scandium aluminum selenide ScAlSe₃ (C2/m), Sn on the Al site; the study of a defect in HSE06 (with r2SCAN's lattice and size correction); ionisation energy of the Sn donor (E_CBM − ED) from HSE06: 0.55 eV; EA − E_VBM of the defect (HSE06): 1.46 eV; min(ET − EV, EC − ET) for the deepest defect level in HSE06: 0.55 eV